Computed values

formula  system  functional  remark  result
Si(100)-(2×1), with one H on each dimer atom, after adsorbing 0.8 HF per nm²  1.18 nm² cell  r2SCAN+rVV10  a rebuilt layer, which a real surface needn't reach; from a provisional projection  mean ICOHP of the intact Si–Si back bonds before modification, for surface Si bonded to 1 F of the added atoms -5.49 eV; bond-averaged ICOHP for intact back bonds from surface Si with 1 added F to neighboring Si, after modification -5.69 eV
initially bare α-quartz SiO2(0001), closed by siloxane bridges, after adsorbing 3.5 HBr per nm²  1.44 nm² cell  r2SCAN+rVV10  a rebuilt layer, which a real surface needn't reach; from a provisional projection  initial mean ICOHP of intact O–Si backbonds, surface O later bonded to 1 added H -9.07 eV; final-state average ICOHP of the unbroken back bonds to Si of surface O atoms having 1 added H neighbors -9.18 eV